[transition-state theory on r2SCAN+rVV10] pristine (100) surface of TiN, reaction [C4H9S]* + InMe3 → Me* + [C4H9S]InMe2 (InMe3 = trimethylindium) at a full inhibitor layer of butanethiol (bound by BuSH → C4H9S* + ½ H2; 5.6 per nm²), less one molecule per cell,, 10 Pa gas pressure, 1.78 nm² cell (remark: not checked against measurements; from a constrained structure, not a true saddle; in the adsorbed product the ligand only bridges to the surface; the products lie above the transition state; the reference layer relaxed to a lower form; the top may be a constrained point on the way into the layer; with estimated vibrations): lg(k_rev/s⁻¹), T = 250 °C = 10.4